Computed values

Crystal & Case & Functional & Remark & Result \\
\hline
a free-standing (211) film of 5 cation layers cut from antipolar orthorhombic (Pbca) HfO2 & indexed on a 10.0 × 5.2 × 5.0 Å cell, with 4 H2O taken up on each face per 89 Å² cell & r2SCAN+rVV10 & not checked against measurements; sensitive to the arrangement of H & separation of cation layers 1 and 2 (layer 1 at the face with the higher vacuum level) 2.949 Å; separation of cation layers 2 and 3 (layer 1 at the face with the higher vacuum level) 2.934 Å; separation of cation layers 3 and 4 (layer 1 at the face with the higher vacuum level) 2.937 Å; separation of cation layers 4 and 5 (layer 1 at the face with the higher vacuum level) 2.925 Å \\
a free-standing (011) film of 6 cation layers cut from polar orthorhombic (Pca21) ZrO2 & polar axis c, with 1 × (F⁻ added on the positive face and O replaced by F on the negative face) per 38 Å² cell & r2SCAN+rVV10 & not checked against measurements & d_1,2 (cation layers numbered from the P+ surface) 1.395 Å; d_2,3 (cation layers numbered from the P+ surface) 1.997 Å; d_3,4 (cation layers numbered from the P+ surface) 1.722 Å; d_4,5 (cation layers numbered from the P+ surface) 1.903 Å; d_5,6 (cation layers numbered from the P+ surface) 1.606 Å \\